formula & system & method & remark & result \\
\hline
hexagonal GaN (P63mc) with S substituting for 6.25% of the N atoms (2.7×10²¹ cm⁻³) & neutral dopants in a periodic supercell, undoped r2SCAN lattice parameters, without SOC & LAK on r2SCAN geometries & not checked against measurements; its carriers are neither clearly free nor bound; the conduction band edge is ill-defined & conduction band edge shift ΔE_c on doping (lowest split level) -0.336 eV; spectral weight of the lowest level of the split conduction band edge 74 %; dopant-induced shift of the second-lowest CBM sublevel 1.133 eV; spectral weight of the first excited sublevel of the split conduction band minimum (CBM) 19 % \\
SiC (polytype 4H, P63mc) with 7.6×10²⁰ cm⁻³ of P impurities at 1.56% occupancy of the Si sublattice & periodically repeated neutral dopants, k site coordinated by 4 C, r2SCAN lattice constants of the pristine host, site symmetry 3m, no SOC & r²SCAN & not checked against measurements; another form is close in energy, and other methods may prefer it & conduction band edge shift ΔE_c on doping (lowest split level) -0.071 eV; spectral weight of the lowest level of the split conduction band edge 33 %; dopant-induced shift of the second-lowest CBM sublevel -0.030 eV; spectral weight of the first excited sublevel of the split conduction band minimum (CBM) 63 % \\
SiGe (F-43m) with Bi on 6.25% of the Ge sites (1.5×10²¹ cm⁻³) & ordered alloy, periodic array of neutral dopants, at the undoped r2SCAN lattice, no spin-orbit coupling & r²SCAN & not checked against measurements & conduction band edge shift ΔE_c on doping (lowest split level) -0.150 eV; spectral weight of the lowest level of the split conduction band edge 87 %; dopant-induced shift of the second-lowest CBM sublevel 0.375 eV; spectral weight of the first excited sublevel of the split conduction band minimum (CBM) 10 % \\
2H-WS2 (P63/mmc) with Ta on 12.5% of the W sites (2.3×10²¹ cm⁻³) & bulk layered crystal, periodic array of neutral dopants, at the undoped r2SCAN+rVV10 lattice, no spin-orbit coupling & LAK on r2SCAN+rVV10 geometries & not checked against measurements & conduction band edge shift ΔE_c on doping (lowest split level) 0.087 eV; spectral weight of the lowest level of the split conduction band edge 66 %; dopant-induced shift of the second-lowest CBM sublevel 0.161 eV; spectral weight of the first excited sublevel of the split conduction band minimum (CBM) 26 % \\
InGaZnO₄:Sb (R3m) at a doping concentration of 7.7×10²⁰ cm⁻³ (6.25% of Zn replaced) & crystal with separate Ga and Zn layers, neutral dopants in a periodic supercell, undoped r2SCAN lattice parameters, C_s site symmetry, without SOC & r²SCAN & not checked against measurements & conduction band edge shift ΔE_c on doping (lowest split level) -0.765 eV; spectral weight of the lowest level of the split conduction band edge 40 %; dopant-induced shift of the second-lowest CBM sublevel 0.394 eV; spectral weight of the first excited sublevel of the split conduction band minimum (CBM) 58 % \\
Sb-substituted 3C-SiC (F-43m) at a doping level of 3.0×10²¹ atoms/cm³ (6.25% of C lattice positions) & neutral dopants in a periodic supercell, undoped r2SCAN lattice parameters, without SOC & r²SCAN & not checked against measurements & conduction band edge shift ΔE_c on doping (lowest split level) -1.053 eV; spectral weight of the lowest level of the split conduction band edge 30 %; dopant-induced shift of the second-lowest CBM sublevel 0.137 eV; spectral weight of the first excited sublevel of the split conduction band minimum (CBM) 66 % \\
Sn-doped Ge (Fd-3m, 3.12 at.% substitutional Sn, 1.4×10²¹ cm⁻³) & periodic arrangement of neutral dopant atoms, undoped bulk r2SCAN cell dimensions, without spin-orbit coupling, E_CBM evaluated at L & TASK on r2SCAN geometries & not checked against measurements & conduction band edge shift ΔE_c on doping (lowest split level) -0.012 eV; spectral weight of the lowest level of the split conduction band edge 73 %; dopant-induced shift of the second-lowest CBM sublevel 0.187 eV; spectral weight of the first excited sublevel of the split conduction band minimum (CBM) 23 % \\
2H-phase WSe₂ (P63/mmc) with 4.17% Re-for-W substitution (dopant concentration 6.7×10²⁰ cm⁻³) & bulk layered crystal, periodic array of neutral dopants, at the undoped r2SCAN+rVV10 lattice, site symmetry mm2, no spin-orbit coupling & r2SCAN on r2SCAN+rVV10 geometries & not checked against measurements; another form is close in energy, and other methods may prefer it & energy shift upon doping of the lowest majority-spin level of the split conduction band minimum -0.508 eV; share of spectral weight held by the lowest level resulting from the splitting of the majority-spin CBM 13 %; change in energy on doping of the second-lowest component of the split majority-spin conduction band edge 0.005 eV; spectral weight of the second-lowest level into which the conduction band edge splits (majority spin) 69 %; shift on doping of the third-lowest level into which the conduction band edge splits (majority spin) 0.130 eV; spectral weight of the third-lowest level into which the conduction band edge splits (majority spin) 12 % \\
Si (Fd-3m) with N on 3.12% of the Si sites (1.5×10²¹ cm⁻³) & periodic array of neutral dopants, at the undoped r2SCAN lattice, site symmetry 3m, no spin-orbit coupling & HSE06 on r2SCAN geometries & not checked against measurements; another form is close in energy, and other methods may prefer it & doping-induced shift ΔE of the lowest sublevel of the split CB edge for minority-spin electrons -0.141 eV; spectral wt. (lowest CB-edge sublevel, minority spin) 57 %; doping-induced shift of the second-lowest level of the split conduction band edge (minority spin) 0.380 eV; spectral weight of the next-to-lowest minority-spin level formed by the splitting of the bottom of the conduction band 32 % \\
3C-SiC (F-43m) with Bi on 3.12% of the C sites (1.5×10²¹ cm⁻³) & periodic array of neutral dopants, at the undoped r2SCAN lattice, no spin-orbit coupling & HSE06 on r2SCAN geometries & not checked against measurements & conduction band edge shift ΔE_c on doping (lowest split level) -0.732 eV; spectral weight of the lowest level of the split conduction band edge 31 %; dopant-induced shift of the second-lowest CBM sublevel 0.106 eV; spectral weight of the first excited sublevel of the split conduction band minimum (CBM) 65 % \\
4H-SiC:Sb (P63mc, [Sb] = 3.0×10²¹ cm⁻³, 6.25% of Si sites) & periodically repeated neutral dopants, k site coordinated by 4 C, r2SCAN lattice constants of the pristine host, site symmetry 3m, no SOC & r²SCAN & not checked against measurements; another form is close in energy, and other methods may prefer it & conduction band edge shift ΔE_c on doping (lowest split level) -0.247 eV; spectral weight of the lowest level of the split conduction band edge 83 %; dopant-induced shift of the second-lowest CBM sublevel 0.015 eV; spectral weight of the first excited sublevel of the split conduction band minimum (CBM) 9 % \\
nitrogen-doped diamond (Fd-3m, 0.781% of C sites substituted, 1.4×10²¹ cm⁻³) & ordered doping, neutral 3m-symmetry centers, lattice parameters constrained to undoped r2SCAN values, excluding spin-orbit coupling & TASK on r2SCAN geometries & not checked against measurements & doping-induced shift ΔE of the lowest sublevel of the split CB edge for minority-spin electrons -0.309 eV; spectral wt. (lowest CB-edge sublevel, minority spin) 32 %; doping-induced shift of the second-lowest level of the split conduction band edge (minority spin) -0.040 eV; spectral weight of the next-to-lowest minority-spin level formed by the splitting of the bottom of the conduction band 48 %; shift on doping of the third-lowest level into which the conduction band edge splits (minority spin) 0.431 eV; spectral weight of the third-lowest level into which the conduction band edge splits (minority spin) 16 % \\
carbon-doped germanium (Fd-3m) with a substitutional dopant concentration of 6.8×10²⁰ cm⁻³ (1.56 at.%) & periodic arrangement of neutral dopant atoms, undoped bulk r2SCAN cell dimensions, without spin-orbit coupling, E_CBM evaluated at L & r²SCAN & not checked against measurements; the doped cell is a semimetal & conduction band edge shift ΔE_c on doping (lowest split level) -0.575 eV; spectral weight of the lowest level of the split conduction band edge 10 %; dopant-induced shift of the second-lowest CBM sublevel -0.038 eV; spectral weight of the first excited sublevel of the split conduction band minimum (CBM) 71 %; doping-induced shift of the third-lowest CBM sublevel 0.013 eV; spectral weight of the third-lowest level into which the conduction band edge splits 13 % \\
heavily thallium-doped β-Ga₂O₃ (C2/m) with dopants occupying 8.33% of the gallium sites (3.2×10²¹ atoms/cm³) & neutral dopants periodically arranged on C_s sites with 6-fold oxygen coordination, undoped lattice constants from r2SCAN, SOC omitted & TASK on r2SCAN geometries & not checked against measurements & conduction band edge shift ΔE_c on doping (lowest split level) -0.495 eV; spectral weight of the lowest level of the split conduction band edge 88 %; dopant-induced shift of the second-lowest CBM sublevel 1.865 eV; spectral weight of the first excited sublevel of the split conduction band minimum (CBM) 10 % \\
3C-SiC (F-43m) with P on 6.25% of the C sites (3.0×10²¹ cm⁻³) & periodic array of neutral dopants, at the undoped r2SCAN lattice, no spin-orbit coupling & r²SCAN & not checked against measurements & conduction band edge shift ΔE_c on doping (lowest split level) -0.596 eV; spectral weight of the lowest level of the split conduction band edge 32 %; dopant-induced shift of the second-lowest CBM sublevel -0.013 eV; spectral weight of the first excited sublevel of the split conduction band minimum (CBM) 66 % \\
P-doped 2H-MoTe₂ (P63/mmc, 6.25% of Te sites substituted, 1.6×10²¹ cm⁻³) & bulk layered compound, periodic impurities in the neutral charge state, lattice vectors from r2SCAN+rVV10 before doping, SOC off & HSE06 on r2SCAN+rVV10 geometries & not checked against measurements; its carriers are neither clearly free nor bound & conduction band edge shift ΔE_c on doping (lowest split level) 0.049 eV; spectral weight of the lowest level of the split conduction band edge 57 %; dopant-induced shift of the second-lowest CBM sublevel 0.170 eV; spectral weight of the first excited sublevel of the split conduction band minimum (CBM) 31 % \\
SiC (polytype 4H, P63mc) with 7.6×10²⁰ cm⁻³ of N impurities at 1.56% occupancy of the C sublattice & periodically repeated neutral dopants, k site coordinated by 4 Si, r2SCAN lattice constants of the pristine host, site symmetry 3m, no SOC & r²SCAN & not checked against measurements; another form is close in energy, and other methods may prefer it & conduction band edge shift ΔE_c on doping (lowest split level) -0.250 eV; spectral weight of the lowest level of the split conduction band edge 29 %; dopant-induced shift of the second-lowest CBM sublevel -0.010 eV; spectral weight of the first excited sublevel of the split conduction band minimum (CBM) 66 % \\
InP (F-43m) with Ge replacing 1.56% of the In atoms (3.1×10²⁰ cm⁻³) & neutral dopant repeated periodically, cell clamped at the dopant-free r2SCAN+rVV10 lattice, SO coupling ignored & LAK on r2SCAN geometries & not checked against measurements; its carriers are neither clearly free nor bound; the conduction band edge is ill-defined & energy shift upon doping of the lowest majority-spin level of the split conduction band minimum -0.235 eV; share of spectral weight held by the lowest level resulting from the splitting of the majority-spin CBM 55 %; change in energy on doping of the second-lowest component of the split majority-spin conduction band edge 0.197 eV; spectral weight of the second-lowest level into which the conduction band edge splits (majority spin) 44 % \\
4H-SiC:In (P63mc, [In] = 3.0×10²¹ cm⁻³, 6.25% of C sites) & periodic supercell, dopant charge state q = 0, h site next to 4 Si, undoped r2SCAN cell parameters, site point group 3m, SOC not included & TASK on r2SCAN geometries & not checked against measurements; another form is close in energy, and other methods may prefer it; the conduction band edge is ill-defined & energy shift upon doping of the lowest majority-spin level of the split conduction band minimum -2.981 eV; share of spectral weight held by the lowest level resulting from the splitting of the majority-spin CBM 10 %; change in energy on doping of the second-lowest component of the split majority-spin conduction band edge -0.035 eV; spectral weight of the second-lowest level into which the conduction band edge splits (majority spin) 13 %; shift on doping of the third-lowest level into which the conduction band edge splits (majority spin) 0.174 eV; spectral weight of the third-lowest level into which the conduction band edge splits (majority spin) 44 % \\
GaAs (F-43m) with Se replacing 3.7% of the As atoms (8.1×10²⁰ cm⁻³) & neutral dopants in a periodic supercell, undoped r2SCAN lattice parameters, without SOC & r²SCAN & not checked against measurements & conduction band edge shift ΔE_c on doping (lowest split level) -0.137 eV; spectral weight of the lowest level of the split conduction band edge 89 %; dopant-induced shift of the second-lowest CBM sublevel 0.341 eV; spectral weight of the first excited sublevel of the split conduction band minimum (CBM) 10 % \\
4H-SiC:N (P63mc, [N] = 1.3×10²¹ cm⁻³, 2.78% of C sites) & periodic supercell, dopant charge state q = 0, h site next to 4 Si, undoped r2SCAN cell parameters, site point group 3m, SOC not included & HSE06 on r2SCAN geometries & not checked against measurements; another form is close in energy, and other methods may prefer it & conduction band edge shift ΔE_c on doping (lowest split level) -0.064 eV; spectral weight of the lowest level of the split conduction band edge 92 %; dopant-induced shift of the second-lowest CBM sublevel 0.010 eV; spectral weight of the first excited sublevel of the split conduction band minimum (CBM) 8 % \\
4H-SiC (P63mc) with Te on 2.78% of the Si sites (1.3×10²¹ cm⁻³) & periodic array of neutral dopants, site beside 4 C (quasi-cubic), at the undoped r2SCAN lattice, site symmetry m, no spin-orbit coupling & LAK on r2SCAN geometries & not checked against measurements; another form is close in energy, and other methods may prefer it; the conduction band edge is ill-defined & conduction band edge shift ΔE_c on doping (lowest split level) -1.011 eV; spectral weight of the lowest level of the split conduction band edge 33 %; dopant-induced shift of the second-lowest CBM sublevel -0.148 eV; spectral weight of the first excited sublevel of the split conduction band minimum (CBM) 9 %; doping-induced shift of the third-lowest CBM sublevel 0.208 eV; spectral weight of the third-lowest level into which the conduction band edge splits 54 % \\
N-substituted 3C-SiC (F-43m) at a doping level of 1.5×10²¹ atoms/cm³ (3.12% of Si lattice positions) & ordered doping, neutral 3m-symmetry centers, lattice parameters constrained to undoped r2SCAN values, excluding spin-orbit coupling & LAK on r2SCAN geometries & not checked against measurements & doping-induced shift ΔE of the lowest sublevel of the split CB edge for minority-spin electrons -0.089 eV; spectral wt. (lowest CB-edge sublevel, minority spin) 21 %; doping-induced shift of the second-lowest level of the split conduction band edge (minority spin) 0.147 eV; spectral weight of the next-to-lowest minority-spin level formed by the splitting of the bottom of the conduction band 65 %; shift on doping of the third-lowest level into which the conduction band edge splits (minority spin) 0.349 eV; spectral weight of the third-lowest level into which the conduction band edge splits (minority spin) 9 % \\
3C-SiC:As (F-43m, 1.56% of C sites, [As] = 7.6×10²⁰ cm⁻³) & neutral dopants in a periodic supercell, undoped r2SCAN lattice parameters, without SOC & r²SCAN & not checked against measurements & conduction band edge shift ΔE_c on doping (lowest split level) -0.215 eV; spectral weight of the lowest level of the split conduction band edge 33 %; dopant-induced shift of the second-lowest CBM sublevel 0.013 eV; spectral weight of the first excited sublevel of the split conduction band minimum (CBM) 66 % \\